{"compound": "clean (-111) face of HfO2 in the monoclinic phase", "system": "C atom (bonded to O and Co; one of 5 alike) of intact adsorbed dicobalt hexacarbonyl tert-butylacetylene, coverage 0.76 per nm²", "method": "HSE06 ΔSCF on r2SCAN+rVV10 geometries", "remark": "its lab check passed, but had no case like this; at best metastable, as a reacted form is lower; less sure, as electrons probably drifted into a level that the hole pulls down", "binding energy Eb of the carbon 1s level with respect to the vacuum level of the surface without adsorbates (calibrated to one measured line) [eV]": 292.55}
{"compound": "α-cristobalite SiO2(101) with 4.9 single silanols per nm²", "system": "etch step (*NH)SiF3 + HF(g) → *NH2 + SiF4(g) (HF breaking the last Si-N back bond), 1.63 nm² cell", "method": "HSE06-D3(BJ)//r2SCAN+rVV10 with a ωB97M-V cluster correction", "remark": "r2SCAN+rVV10 missed its lab check on barriers; the reference surface relaxed to a lower form; the saddle covers only part of the step", "activation barrier relative to the adsorbed reactants [eV]": 0.97, "ΔE‡ measured from the separated reactants [eV]": 0.40, "reverse barrier from an intermediate [eV]": 1.14}